First-principles data

Crystal; Symmetry; System; Theory; Lattice thermal conductivity along the a axis within a single 100 nm grain [W/mK]; b-axis lattice thermal conductivity of a single 100 nm grain [W/mK]; Lattice contribution to the thermal conductivity along c within one grain of size 100 nm [W/mK]
AlSiTe; R-3m; at 300 K; r²SCAN+rVV10; 15; 15; 0.91
BiSc₃S₆; P2₁/m; at 300 K; DFT-r2SCAN; 0.84; 2.2; 1.2
SrCa4S5; C2/m; at 300 K; DFT-r2SCAN; 5.4; 7.3; 5.0
SmSI; R-3m; at 600 K; r²SCAN+rVV10; 1.2; 1.2; 0.26